Calculated properties

Calculations on the reaction [C4H9S]* + Y(MeCp)3 → MeCp* + [C4H9S]Y(MeCp)2 (Y(MeCp)3 = tris(methylcyclopentadienyl)yttrium) at a full inhibitor layer of butanethiol (bound by BuSH + OH* → C4H9S* + H2O; 3.3 per nm²) on amorphous HfO2 with 6.7 OH per nm² (1.19 nm² cell, gas at 10 Pa) with transition-state theory on rev-vdW-DF2//r²SCAN+rVV10 (remark: not checked against measurements; crowded by its periodic images; from a constrained structure, not a true saddle; one patch of a glass that a learned potential made; with estimated vibrations) yield a Arrhenius activation energy of the reaction from the adsorbed state (250 °C) of 1.35 eV and a log10 of the rate constant of the reaction from the adsorbed state in s⁻¹ (250 °C) of -1.9.
Calculations on the reaction [C4H7O]* + HfCp2Me2 → Me* + [C4H7O]Hf(C5H5)2Me* (HfCp2Me2 = bis(cyclopentadienyl)dimethylhafnium) at a full inhibitor layer of butanal (bound by butanal → C4H7O* + ½ H2; 3.8 per nm²) on bare Ru(0001) (1.57 nm² cell, gas at 10 Pa) with transition-state theory on r²SCAN+rVV10 (remark: not checked against measurements; the product can fall back, so it assumes a further step that takes 1 s; with estimated vibrations) yield a log10 of the net rate per site in s⁻¹, ignoring competing reactions (150 °C) of -3.7, a log10 of the net rate per site in s⁻¹, ignoring competing reactions (250 °C) of -5.6 and a log10 of the net rate per site in s⁻¹, ignoring competing reactions (350 °C) of -7.0.
With r²SCAN+rVV10, we obtain for the reaction Si(OH)(OtBu)3 → Si(OH)(OtBu)2* + OtBu* (Si(OH)(OtBu)3 = tris(tert-butoxy)(hydroxy)silane) at a full inhibitor layer of (dimethylamino)trimethylsilane (bound by SiMe3(NMe2) → SiC5H14N* + ½ H2; 2.0 per nm²) on clean (110) facet of W (simulation cell cross-section 1.48 nm²) (remark: not checked against measurements; from a constrained structure, not a true saddle; the inhibitors move aside, over an unknown barrier) a transition-state energy (relative to the separated reactants) of 5.75 eV, an activation barrier (from the adsorbed state) of 6.61 eV and a shift of the transition-state energy by the inhibitor (inhibited less uninhibited surface, each at its best site) of 7.62 eV.
Calculations on the reaction Co(C5H5)* + H2 → CoH* + CpH on methylated amorphous SiO2 (a model of SiOCH), with 2.8 Si-CH3 and 1.4 OH per nm², carrying the product of O-H* + CoCp2 → O-Co(C5H5)* + CpH (cell footprint 1.45 nm², gas pressure set to 10 Pa) with transition-state theory on optB88-vdW//r²SCAN+rVV10 (remark: not checked against measurements; a spin crossing wasn't calculated; one patch of a glass that a learned potential made; the precursor's own reaction is doubtful; the slab may have a lower form) yield a Arrhenius activation energy of the reaction from the adsorbed state (250 °C) of 0.67 eV, a log10 of the rate constant of the reaction from the adsorbed state in s⁻¹ (250 °C) of 5.6, a log10 of the reverse rate constant in s⁻¹ (250 °C) of 11.8 and a log10 of the forward rate per site in s⁻¹, ignoring the reverse reaction (250 °C) of 0.1.
With transition-state theory on r²SCAN+rVV10, we obtain for the reaction RuCpEt(CO)2 → Ru(C5H5)(CO)2* + Et* (RuCpEt(CO)2 = dicarbonyl(cyclopentadienyl)(ethyl)ruthenium) on disordered RuO₂/Ru(0001) with 3.8 OH nm⁻², a stand-in for ruthenium's native oxide (cell footprint 1.57 nm², gas pressure set to 10 Pa) (remark: this method missed its lab check on sticking probabilities; one patch of a glass that a learned potential made; with estimated vibrations) a log10 of the prefactor of the reaction from the adsorbed state in s⁻¹ (250 °C) of 13.1 and a log10 of the rate constant of the reaction from the adsorbed state in s⁻¹ (250 °C) of 6.9.
With HSE06-D3(BJ)//r²SCAN+rVV10, we obtain for the reaction Ru(acac)2(CO)2 → RuC12H14O6* (in which the surface's O-H bond parts; Ru(acac)2(CO)2 = bis(acetylacetonato)dicarbonylruthenium) on wurtzite-type CoO(0001) surface with a bridging OH coverage of 5.7 nm⁻² (model of the native oxide of Co) (simulation cell cross-section 1.40 nm²) (remark: r2SCAN+rVV10 missed its lab check on barriers; a lower, reacted state exists) an activation barrier (from the adsorbed state) of 1.03 eV.
With r²SCAN+rVV10, we obtain for tricarbonyl(1,3-cyclohexadiene)ruthenium adsorbed on a full inhibitor layer of acetic acid (bound by AcOH → C2H3O2* + ½ H2; 6.7 per nm²), less one molecule per cell, on bare Cu(111) (1.48 nm² cell) (remark: not checked against measurements) a molecular adsorption energy (negative if bound) of -0.68 eV.
With transition-state theory on optB88-vdW//r²SCAN+rVV10, we obtain for the reaction [C4H9S]* + LaCp3 → C5H5* + [C4H9S]La(C5H5)2 (LaCp3 = tris(cyclopentadienyl)lanthanum) at a full inhibitor layer of butanethiol (bound by BuSH → C4H9S* + ½ H2; 5.6 per nm²), less one molecule per cell, on TiN (100), bare (cell footprint 1.78 nm², gas pressure set to 10 Pa) (remark: not checked against measurements; in the adsorbed product the ligand only bridges to the surface; other bonds change too; the reference layer relaxed to a lower form; the separated products may be too high; with estimated vibrations) a log10 of the rate constant of desorption of the gaseous product in s⁻¹ (250 °C) of 12.1.